Formula & System & Functional & Remark & Result \\
\hline
pristine Ru(0001) & reaction HfCp(NMe2)3 → C11H22HfN3* + H* (by C-H scission; HfCp(NMe2)3 = (cyclopentadienyl)tris(dimethylamido)hafnium) at a full inhibitor layer of iodoethane (bound by EtI → C2H4* + I* + ½ H2; 2.5 per nm²), 1.57 nm² cell, gas at 10 Pa & transition-state theory on r²SCAN+rVV10 & not checked against measurements; a product has no bond to the surface, and might desorb; an unconfirmed saddle; with estimated vibrations & log10(k_−1/s⁻¹) for the reverse step at 250 °C 10.8 \\
amorphous HfO₂ with 6.7 OH/nm² & reaction Hf(NEtMe)4 → HfC12H32N4(H)* (in which the surface's O-H bond parts, with what it took from the surface in brackets; Hf(NEtMe)4 = tetrakis(ethylmethylamido)hafnium) at a full inhibitor layer of trimethoxy(propyl)silane (bound by Si(nPr)(OMe)3 + H* → SiC5H13O2* + CH4O; 2.5 per nm²), 1.19 nm² cell, gas at 10 Pa & transition-state theory on HSE06-D3(BJ)//r²SCAN+rVV10 & not checked against measurements; an unconfirmed saddle; one patch of a glass that a learned potential made; other bonds change too; with estimated vibrations & log10(k_−1/s⁻¹) for the reverse step at 250 °C 1.9 \\
amorphous Al2O3 with 7.2 OH per nm² & reaction [C2H5S2]* + MoO2Cl2 → Cl* + [C2H5S2]MoO2Cl at a full inhibitor layer of 1,2-ethanedithiol (bound by ethanedithiol + OH* → C2H5S2* + H2O; 2.7 per nm²), 1.11 nm² cell, gas at 10 Pa & transition-state theory on rev-vdW-DF2//r²SCAN+rVV10 & not checked against measurements; an unconfirmed saddle; in the adsorbed product the ligand only bridges to the surface; one patch of a glass that a learned potential made; the slab has a lower form; with estimated vibrations & log10(k_−1/s⁻¹) for the reverse step at 400 °C 7.4 \\
pristine Mo(110) & reaction MoO2Cl2 → MoO2Cl* + Cl* at a full inhibitor layer of butylphosphonic acid (bound by BuPO3H2 → PC4H10O3* + ½ H2; 5.9 per nm²), less one molecule per cell,, 1.54 nm² cell, gas at 10 Pa & transition-state theory on r²SCAN+rVV10 & not checked against measurements; from a constrained structure, not a true saddle; other bonds change too; the reference layer relaxed to a lower form; the top may be a constrained point on the way into the layer; with estimated vibrations & log10(k_−1/s⁻¹) for the reverse step at 400 °C -1.3 \\
pristine W(110) & reaction MoF6 → MoF5* + F* at a full inhibitor layer of aniline (bound by aniline → C6H6N* + ½ H2; 2.0 per nm²), less one molecule per cell,, 1.48 nm² cell, gas at 10 Pa & transition-state theory on optB88-vdW//r²SCAN+rVV10 & not checked against measurements; from a constrained structure, not a true saddle; other bonds change too; with estimated vibrations & log10(k_−1/s⁻¹) for the reverse step at 400 °C 4.8; log10 of the fraction of impinging molecules that react at 400 °C 0.0 \\
amorphous Si₃N₄ surface with 4.3 NH₂ nm⁻² and 4.3 NH nm⁻² & reaction [C5H9O2]* + MoO2Cl2 → Cl* + [C5H9O2]MoO2Cl at a full inhibitor layer of pivalic acid (bound by tBuCOOH + NH2* → C5H9O2* + NH3; 3.4 per nm²), 1.16 nm² cell, gas at 10 Pa & transition-state theory on HSE06-D3(BJ)//r²SCAN+rVV10 & not checked against measurements; a higher saddle may lie on the way; an unconfirmed saddle; its edge-sharing tetrahedra may be unusually reactive; one patch of a glass that a learned potential made; the by-product is still bonded; the slab has a lower form; with estimated vibrations & log10(k_−1/s⁻¹) for the reverse step at 400 °C 6.0 \\
bare TiN(100) & reaction MoO2Cl2 → MoO2Cl* + Cl* at a full inhibitor layer of acetylacetone (enol) (bound by Hacac → C5H7O2* + ½ H2; 3.4 per nm²), less one molecule per cell,, 1.78 nm² cell, gas at 10 Pa & transition-state theory on rev-vdW-DF2//r²SCAN+rVV10 & not checked against measurements; from a constrained structure, not a true saddle; its electronic state is in doubt; the rate leaves out the wait in a deeper state, so may be far too fast; the top may be a constrained point on the way into the layer; with estimated vibrations & log10(k_−1/s⁻¹) for the reverse step at 400 °C -3.2; log10 of the fraction of impinging molecules that react at 400 °C -1.1 \\
methylated a-SiO₂ slab modeling SiOCH, bearing 2.8 Si-CH₃ groups and 1.4 OH groups per nm² & reaction O-H* + Ir(acac)3 → O-Ir(acac)2* + Hacac (Ir(acac)3 = tris(acetylacetonato)iridium) at a full inhibitor layer of (dimethylamino)trimethylsilane (bound by SiMe3(NMe2) + H* → SiC3H9* + C2H7N; 0.7 per nm²), 1.45 nm² cell, gas at 10 Pa & transition-state theory on r²SCAN+rVV10 & not checked against measurements; one patch of a glass that a learned potential made; the slab may have a lower form; with estimated vibrations & log10(k_−1/s⁻¹) for the reverse step at 250 °C 4.7; Arrhenius activation energy for product desorption into the gas phase at 250 °C 1.63 eV; log10 of the product desorption prefactor in s⁻¹ (250 °C) 17.8; log10(k_des/s⁻¹) of the gaseous product at 250 °C 2.1 \\